DFT results

ZrO2:La,Mo (12.5 and 6.25 cat%, respectively) in the monoclinic P21/c phase, fully relaxed, single Zr26La4Mo2O64 SQS by hybrid DFT (HSE06) (remark: not checked against measurements; the monoclinic phase is strongly distorted) → shortest edge of the pseudocubic cell 5.177 Å, middle edge of the pseudocubic cell 5.224 Å, longest edge of the pseudocubic cell 5.496 Å
Hf0.5Zr0.5O2 (polar orthorhombic Pca2₁) doped with Er on 6.25% of the cation sublattice and charge-balanced by vacancies on 1.56% of O sites, Hf15Zr15Er2O63 SQS supercell, one configuration, matched to the polar phase's (111) plane at -2% biaxial strain, own lowest-energy orientation by DFT-PBEsol (remark: not checked against measurements) → shortest edge of the pseudocubic cell 5.026 Å, middle edge of the pseudocubic cell 5.055 Å, longest edge of the pseudocubic cell 5.202 Å
tetragonal (P42/nmc) Hf0.5Zr0.5O2 with Ti on 12.5% of the cation sites, clamped to the polar phase's (111) plane at -2% biaxial strain, in its own lowest orientation, one quasi-random Hf14Zr14Ti4O64 cell by r²SCAN+rVV10 (remark: not checked against measurements; the tetragonal cell is distorted, and is tetragonal only on average) → shortest edge of the pseudocubic cell 5.030 Å, middle edge of the pseudocubic cell 5.033 Å, longest edge of the pseudocubic cell 5.228 Å
Pr-doped monoclinic HfO2 (P21/c) with Pr on 18.8% of cation sites and charge-compensating vacancies on 4.69% of O sites, fully relaxed, single Hf26Pr6O61 SQS by DFT-PBEsol (remark: not checked against measurements) → shortest edge of the pseudocubic cell 5.198 Å, middle edge of the pseudocubic cell 5.243 Å, longest edge of the pseudocubic cell 5.328 Å
antipolar o-ZrO2 (Pbca) with 6.25% Sr cation substitution compensated by 3.12% vacancies on the O sublattice, Zr30Sr2O62 SQS supercell, one configuration, matched to the polar phase's (001) plane at -2% biaxial strain, own lowest-energy orientation by DFT (r2SCAN) (remark: not checked against measurements) → shortest edge of the pseudocubic cell 4.977 Å, middle edge of the pseudocubic cell 5.203 Å, longest edge of the pseudocubic cell 5.299 Å
Hf0.5Zr0.5O2 (polar orthorhombic Pca2₁) doped with Ba on 3.12% of the cation sublattice and charge-balanced by vacancies on 1.56% of O sites, Zr16Hf15BaO63 SQS supercell, one configuration, matched to the polar phase's (001) plane at +3% biaxial strain, own lowest-energy orientation by r²SCAN+rVV10 (remark: not checked against measurements) → shortest edge of the pseudocubic cell 4.964 Å, middle edge of the pseudocubic cell 5.194 Å, longest edge of the pseudocubic cell 5.430 Å
scandium- and hydrogen-doped tetragonal HfO2 (space group P42/nmc) with Sc on 6.25% of the cation sites and H on 3.12% of the anion sites, fully relaxed, single Hf30Sc2O62H2 SQS by r²SCAN+rVV10 (remark: not checked against measurements) → shortest edge of the pseudocubic cell 5.045 Å, middle edge of the pseudocubic cell 5.047 Å, longest edge of the pseudocubic cell 5.169 Å
antipolar o-Hf0.75Zr0.25O2 (Pbca) with 12.5% Gd cation substitution compensated by 3.12% vacancies on the O sublattice, fully relaxed, single Hf21Zr7Gd4O62 SQS by DFT-PBEsol (remark: not checked against measurements) → shortest edge of the pseudocubic cell 5.056 Å, middle edge of the pseudocubic cell 5.119 Å, longest edge of the pseudocubic cell 5.255 Å
P21/c monoclinic Hf0.5Zr0.5O2 with cation-site Al (6.25%) and anion-site Cl (3.12%), fully relaxed, single Hf15Zr15Al2O62Cl2 SQS by DFT (LDA) (remark: not checked against measurements) → shortest edge of the pseudocubic cell 5.078 Å, middle edge of the pseudocubic cell 5.150 Å, longest edge of the pseudocubic cell 5.260 Å
Sc/Mo co-doped tetragonal HfO2 (P42/nmc) with 6.25% Sc and 3.12% Mo on the cation sites, fully relaxed, single Hf29Sc2MoO64 SQS by DFT (r2SCAN) (remark: not checked against measurements; the tetragonal cell has distorted in this method) → shortest edge of the pseudocubic cell 5.063 Å, middle edge of the pseudocubic cell 5.065 Å, longest edge of the pseudocubic cell 5.200 Å
antipolar orthorhombic (Pbca) ZrO2 with Al on 12.5% of the cation sites and compensating vacancies on 3.12% of the O sites, clamped to the polar phase's (111) plane at -2% biaxial strain, in its own lowest orientation, one quasi-random Zr28Al4O62 cell by DFT (LDA) (remark: not checked against measurements) → shortest edge of the pseudocubic cell 4.932 Å, middle edge of the pseudocubic cell 4.985 Å, longest edge of the pseudocubic cell 5.111 Å
HfO2 in the antipolar Pbca structure, dual-substituted on the cation sublattice with 6.25% Al and 6.25% Ta, Hf28Al2Ta2O64 SQS supercell, one configuration, matched to the polar phase's (001) plane at 0% biaxial strain, own lowest-energy orientation by DFT (r2SCAN) (remark: not checked against measurements) → shortest edge of the pseudocubic cell 4.991 Å, middle edge of the pseudocubic cell 5.016 Å, longest edge of the pseudocubic cell 5.256 Å
scandium- and hydrogen-doped tetragonal Hf0.5Zr0.5O2 (space group P42/nmc) with Sc on 3.12% of the cation sites and H on 1.56% of the anion sites, fully relaxed, single Zr16Hf15ScO63H SQS by hybrid DFT (HSE06) (remark: not checked against measurements) → shortest edge of the pseudocubic cell 5.064 Å, middle edge of the pseudocubic cell 5.064 Å, longest edge of the pseudocubic cell 5.188 Å
Ca-doped monoclinic Hf0.25Zr0.75O2 (P21/c) with Ca on 6.25% of cation sites and charge-compensating vacancies on 3.12% of O sites, fully relaxed, single Zr23Hf7Ca2O62 SQS by DFT (LDA) (remark: not checked against measurements) → shortest edge of the pseudocubic cell 5.091 Å, middle edge of the pseudocubic cell 5.183 Å, longest edge of the pseudocubic cell 5.250 Å
Y/P co-doped tetragonal HfO2 (P42/nmc) with 3.12% Y and 3.12% P on the cation sites, fully relaxed, single Hf30YPO64 SQS by DFT (r2SCAN) (remark: not checked against measurements; the tetragonal cell has distorted in this method) → shortest edge of the pseudocubic cell 5.072 Å, middle edge of the pseudocubic cell 5.079 Å, longest edge of the pseudocubic cell 5.202 Å
Sc/W co-doped tetragonal Hf0.5Zr0.5O2 (P42/nmc) with 12.5% Sc and 6.25% W on the cation sites, fully relaxed, single Hf13Zr13Sc4W2O64 SQS by DFT-PBEsol (remark: not checked against measurements; the tetragonal cell is distorted, and is tetragonal only on average) → shortest edge of the pseudocubic cell 5.051 Å, middle edge of the pseudocubic cell 5.068 Å, longest edge of the pseudocubic cell 5.223 Å
Sn-doped polar orthorhombic Hf0.5Zr0.5O2 (Pca2₁) with Sn on 6.25% of cation sites, Hf15Zr15Sn2O64 SQS supercell, one configuration, matched to the polar phase's (001) plane at +2% biaxial strain, own lowest-energy orientation by DFT (LDA) (remark: not checked against measurements) → shortest edge of the pseudocubic cell 4.933 Å, middle edge of the pseudocubic cell 5.095 Å, longest edge of the pseudocubic cell 5.305 Å
monoclinic (P21/c) Hf0.75Zr0.25O2 with Ti on 6.25% of the cation sites, stress-free, one quasi-random Hf23Zr7Ti2O64 cell by DFT-PBEsol (remark: not checked against measurements) → shortest edge of the pseudocubic cell 5.088 Å, middle edge of the pseudocubic cell 5.165 Å, longest edge of the pseudocubic cell 5.268 Å
praseodymium-doped tetragonal Hf0.5Zr0.5O2 (space group P42/nmc) with Pr on 18.8% of its cation sites and compensating vacancies on 4.69% of its O sites, fully relaxed, single Hf13Zr13Pr6O61 SQS by hybrid DFT (HSE06) (remark: not checked against measurements; the tetragonal cell is distorted, and is tetragonal only on average; nearer to cubic than to tetragonal) → shortest edge of the pseudocubic cell 5.175 Å, middle edge of the pseudocubic cell 5.186 Å, longest edge of the pseudocubic cell 5.206 Å
tetragonal P42/nmc ZrO2 with Sn substituting 6.25% of the cations, Zr30Sn2O64 SQS supercell, one configuration, matched to the polar phase's (111) plane at -2% biaxial strain, own lowest-energy orientation by DFT-PBEsol (remark: not checked against measurements; the tetragonal cell has distorted in this method) → shortest edge of the pseudocubic cell 5.141 Å, middle edge of the pseudocubic cell 5.147 Å, longest edge of the pseudocubic cell 5.247 Å
antipolar o-ZrO2 (Pbca) with 6.25% Ba cation substitution compensated by 3.12% vacancies on the O sublattice, Zr30Ba2O62 SQS supercell, one configuration, matched to the polar phase's (001) plane at +2% biaxial strain, own lowest-energy orientation by DFT (r2SCAN) (remark: not checked against measurements) → shortest edge of the pseudocubic cell 4.998 Å, middle edge of the pseudocubic cell 5.173 Å, longest edge of the pseudocubic cell 5.438 Å
antipolar o-HfO2 (Pbca) with 6.25% Na cation substitution compensated by 4.69% vacancies on the O sublattice, fully relaxed, single Hf30Na2O61 SQS by DFT (r2SCAN) (remark: not checked against measurements) → shortest edge of the pseudocubic cell 5.006 Å, middle edge of the pseudocubic cell 5.111 Å, longest edge of the pseudocubic cell 5.222 Å
HfO2 in the antipolar Pbca structure, dual-substituted on the cation sublattice with 6.25% Al and 6.25% Nb, Hf28Al2Nb2O64 SQS supercell, one configuration, matched to the polar phase's (001) plane at -2% biaxial strain, own lowest-energy orientation by DFT (LDA) (remark: not checked against measurements) → shortest edge of the pseudocubic cell 4.842 Å, middle edge of the pseudocubic cell 5.075 Å, longest edge of the pseudocubic cell 5.148 Å
HfO2:Sr,Ta (3.12 and 6.25 cat%, respectively) in the monoclinic P21/c phase, fully relaxed, single Hf29Ta2SrO64 SQS by hybrid DFT (HSE06) (remark: not checked against measurements) → shortest edge of the pseudocubic cell 5.135 Å, middle edge of the pseudocubic cell 5.183 Å, longest edge of the pseudocubic cell 5.308 Å